Calculated properties

wurtzite GaN with Lu on 33.3% of the cation sites, (0001) film at -1% biaxial strain, one quasi-random Ga32Lu16N48 cell, uniform polarization reversal through the layered hexagonal structure; r2SCAN (remark: not checked against measurements); barrier height for polarization switching 390.3 meV per formula unit; energy of the switched state referenced to the as-built state, dopants staying on the same sites 1.8 meV per formula unit; spontaneous polarization P$_s$ (half the switched charge along c) 116.3 μC/cm²
ferroelectric orthorhombic Hf$_{0.5}$Zr$_{0.5}$O$_2$ (space group Pca21) with 6.25% of the anion sites occupied by S, stress-free, one quasi-random Hf16Zr16O60S4 cell, uniform polarization reversal with the polar and spacer layers swapping roles; r2SCAN+rVV10 (remark: not checked against measurements); barrier height for polarization switching 139.7 meV per formula unit; energy of the switched state referenced to the as-built state, dopants staying on the same sites 85.9 meV per formula unit; spontaneous polarization P$_s$ (half the switched charge along c) 60.1 μC/cm²
Zr-doped wurtzite AlN with Zr on 6.25% of cation sites and charge-compensating vacancies on 2.08% of cation sites, (0001) film at -1% biaxial strain, one quasi-random Al44Zr3N48 cell, uniform polarization reversal through the layered hexagonal structure; r2SCAN (remark: not checked against measurements); barrier height for polarization switching 404.4 meV per formula unit; energy of the switched state referenced to the as-built state, dopants staying on the same sites 0.2 meV per formula unit; spontaneous polarization P$_s$ (half the switched charge along c) 130.9 μC/cm²
vacancy-compensated Y-doped Pca2₁ HfO$_2$, Y on 6.25% of cation sites and vacancies on 1.56% of O sites, (111) film at +1% biaxial strain, one quasi-random Hf30Y2O63 cell, uniform polarization reversal with oxygen crossing the cation planes, through Pbcm; r2SCAN+rVV10 (remark: not checked against measurements); barrier height for polarization switching 170.2 meV per formula unit; energy of the switched state referenced to the as-built state, dopants staying on the same sites 0.3 meV per formula unit; spontaneous polarization P$_s$ (half the switched charge along c) 68.6 μC/cm²; spontaneous polarization in the film thickness direction 39.5 μC/cm²
Mg/Hf co-substituted wurtzite GaN with cation-site fractions of 8.33% Mg and 8.33% Hf, (0001) film at -2% biaxial strain, one quasi-random Ga40Mg4Hf4N48 cell, lowest unconstrained path found for polarization reversal in 48 formula units; HSE06 on r2SCAN+rVV10 geometries (remark: not checked against measurements); barrier height for polarization switching 104.2 meV per formula unit
Mg,Ta-codoped polar orthorhombic Hf$_{0.5}$Zr$_{0.5}$O$_2$ (Pca2₁) with 3.12% Mg and 6.25% Ta on the cation sites, stress-free, one quasi-random Zr15Hf14Ta2MgO64 cell, lowest unconstrained path found for polarization reversal in 32 formula units; LDA (remark: not checked against measurements); barrier height for polarization switching 49.3 meV per formula unit
polar orthorhombic (Pca21) ZrO2 with Ti on 12.5% of the cation sites, (001) film at +2% biaxial strain, one quasi-random Zr28Ti4O64 cell, uniform polarization reversal with oxygen crossing the cation planes, through Pbcm; r2SCAN+rVV10 (remark: not checked against measurements); barrier height for polarization switching 138.9 meV per formula unit; energy of the switched state referenced to the as-built state, dopants staying on the same sites 0.1 meV per formula unit; spontaneous polarization P$_s$ (half the switched charge along c) 83.4 μC/cm²
vacancy-compensated 12.5 cation% La-doped HfO$_2$ in the polar Pca21 structure (3.12% of O sites vacant, layer-by-layer dopant filling of adjoining cation planes stacked along a), stress-free, Hf28La4O62 cell, lowest unconstrained path found for polarization reversal in 32 formula units; r2SCAN+rVV10 (remark: not checked against measurements); barrier height for polarization switching 57.5 meV per formula unit